Calculated properties

crystal & system & functional & remark & result \\
\hline
bare W(110) & surface W atom (bonded to H and 10 W; level with the adsorbate-free surface's top heavy atom; one of 2 alike) beside intact adsorbed HfCp(NMe2)3, coverage 0.88 per nm² & PBEsol ΔSCF on r2SCAN+rVV10 geometries & its lab check passed, but had no case like this & tungsten 4f7/2 electron binding energy below the Fermi level after calibration against a single experimental peak 31.12 eV; W 4f7/2 chemical shift referenced to the substrate's own W 4f7/2 line -0.27 eV \\
amorphous HfO2 between W(110) electrodes with 6.2 more O per nm² & W atom (bonded to 3 O at 2.09 to 2.23 Å and 4 W at 2.74 to 3.27 Å; in the electrode's outer plane) in a stack & LAK ΔSCF on r2SCAN geometries & atoms' shifts narrowly missed their lab check; one small model of the interface; the stack has a lower, rebuilt form & W 4f7/2 CEBE (zero at E$_{F}$, scale calibrated to one measured line) 31.85 eV; W 4f binding energy shift relative to the average peak position in the electrode interior 0.69 eV \\
β-Si$_{3}$N$_{4}$(0001) (6.0 NH$_{2}$/nm², 6.0 NH/nm²) & W atom (in Cl4W; bonded to 4 Cl, and to N of the surface) of the adsorbed product of the step N-H* + WCl5 → N-WCl4* + HCl, surface coverage 0.67 nm⁻² & r2SCAN ΔSCF on r2SCAN+rVV10 geometries & its lab check passed, but had no case like this; its calibration, in a metal, may not carry over; the product may have lower forms; about the mean of a spin-split line; less sure for a transition metal in a compound & BE(W 4f7/2) relative to E$_{vac}$ of the surface prior to adsorption (single-line experimental calibration) 37.36 eV \\
bare NiAl(110) & W atom (bonded to 6 C) of intact adsorbed W(CO)6, coverage 1.08 per nm² & RPBE ΔSCF on r2SCAN+rVV10 geometries & its lab check passed, but had no case like this; its calibration, in a metal, may not carry over; at best metastable, as a reacted form is lower; less sure for a transition metal in a compound & tungsten 4f7/2 electron binding energy below the Fermi level after calibration against a single experimental peak 31.91 eV \\